Calculated properties

We ran DFT-LDA on aluminum orthoarsenate (space group Cmmm, #65) and found that its hole effective mass mh* harmonically averaged over directions is 1.240 m_0. We ran HSE on Ra2TlTaO6 (space group Fm-3m) and found that its Poisson's ratio (Hill) is 0.302, its longitudinal wave speed cL in a polycrystal is 4.765 km s⁻¹, its polycrystalline transverse sound velocity is 2.539 km s⁻¹ and its θD from the mean sound velocity is 340.3 K. We ran GGA-PBEsol on NbIrSn (space group F4̄3m, #216) (+0.8% biaxial strain in the (001) plane) and found that its average volume per atom is 19.7 Å^3/atom. We ran N12 on Ag2ZnZrTe4 (space group I-4) and found that its hole effective mass mh* harmonically averaged over directions is 0.515 m_0. When Fe₃Ga (space group Immm, #71) (+1% uniaxial strain along [010]) is calculated with GGA-PBEsol, the magnetic moment per atom is 1.64 μB/atom. We ran PET-MAD-S 1.6 (machine-learned potential) on CdZn₄SeTe₄ (space group R3m, #160) (-2.4% biaxial strain in the (10-10) plane) and found that its lowest zone-center optical phonon frequency (negative if imaginary) is 21.14 cm⁻¹. When Mo2CuRuNi2Ga2 (space group C222) is calculated with GGA-PBEsol (remark: without LO-TO splitting), the highest optical phonon frequency at Γ is 283 cm⁻¹. When Pd₂AgZn (space group P4/mmm, #123) (on the lattice of Au2AgZn) is calculated with r²SCAN, the ρ(300 K) is 3.9 micro-ohm cm. We ran optPBE-vdW on PbGe₂ (space group I4₁/amd, #141) (on the lattice of SnGe2) and found that its electronic DOS in a window of about ±0.2 eV centered on the Fermi energy is 0.181 states/eV per atom. We ran r2SCAN+D3(BJ) on FrLuS₂ (space group P6₃/mmc, #194) and found that its electron effective mass m* is 0.43 m_0. We ran r²SCAN on Ti₃Si₄ (space group I4/mmm, #139) and found that its average volume per atom is 14.6 Å^3/atom. We ran r2SCAN+SOC on Nb₂VSi₂ (space group P4/mbm, #127) and found that its ΔHf is -0.66 eV atom⁻¹. When Cu₃Rh₂Pt (space group P3m1, #156) is calculated with SevenNet-l3i5 (machine-learned potential), the Voigt–Reuss–Hill shear modulus is 61.25 GPa, the Hill Young's modulus EH is 166.6 GPa, the stiffness matrix element C11 is 320.5 GPa, the stiffness matrix element C12 is 169.2 GPa, the stiffness matrix element C13 is 130.6 GPa and the stiffness matrix element C33 is 287.2 GPa. We ran WC on B20 CoSi (space group P213) (-1.5% uniaxial strain along [111]) and found that its average volume per atom is 10.6 Å^3/atom. When In3AlAsSb3 (space group R3m) is calculated with HSE, the theoretical Eg is 0.15 eV. We ran HISS on TaWMo₂S₈ (space group P3m1, #156) (+0.5% biaxial strain in the (0001) plane) and found that its electronic DOS in a window of about ±0.4 eV centered on the Fermi energy is 0.148 states/eV per atom.